DFT results

A Ga atom (with a share of the trapped electrons; neighbours O at 1.90, 1.91 and 1.95 Å; nearest metal Ga at 2.50 Å; 1.36 Å from the defect) at an O vacancy (charge 0; the missing O was bonded to 3 Ga; nearest metals Ga at 1.4 Å, Ga at 1.8 Å, Ga at 2.2 Å, Ga at 3.4 Å and Ga at 3.4 Å) in non-crystalline In-Ga oxide of metal composition In:Ga = 1:5 was studied in r²SCAN (remark: a learned potential made the glass), where its defect-induced increase in the s-electron population of the atom's sphere equals 0.12.